Calculated properties

Ni4InSn6 [I-42m], (001) surface, 9.4 Å film by r²SCAN => work function 4.47 eV
Cu4 Ga1 Pt1 [P-3m1, trigonal], (10-10) face, film 3.6 angstroms in thickness by PBEsol => work function 4.57 eV